Simulation summary

Q: What does r²SCAN molecular dynamics give for the recoil ejection of Al(OH) from the surface of AlN(0001):OH(0.75 ML)+H<sub>2</sub>O(0.25 ML) on top Al atoms (kick along the outward normal to the group Al(OH) as a whole, which has 3 Al-N bonds to the surface and whose Al lies 2.28 Å below the highest atom, 1.00 nm² cell at 0 K, one trajectory after a recoil of 12.62 eV) (remark: may be off, as the trajectory didn't conserve energy well)?
A: The mag. moment on the Al(OH) (atomic spheres, 120.03 fs) is 0.00 μ_B, the mag. moment on the Al(OH) (atomic spheres, 150.03 fs) is 0.00 μ_B and the mag. moment on the Al(OH) (atomic spheres, 181.53 fs) is 0.00 μ_B.